Calculated properties

With r²SCAN, we obtain for the complex formed by Te replacing As and an interstitial H atom in zinc-blende gallium(III) arsenide (F-43m) (charge 0, atom: Te with 4 Ga at 2.64 to 3.20 Å, part of the defect) a ground-state q_Bader(Te) of -0.47 e.